{"compound": "BaBeSiO4", "space_group": "Cm, No. 8", "method": "DFT-HSE06", "calculated band gap [eV]": 6.3}
{"compound": "Ge7Si", "space_group": "Cm", "system": "+4.5% shear strain between [100] and [010]", "method": "DFT-HSE06", "calculated band gap [eV]": 0.6}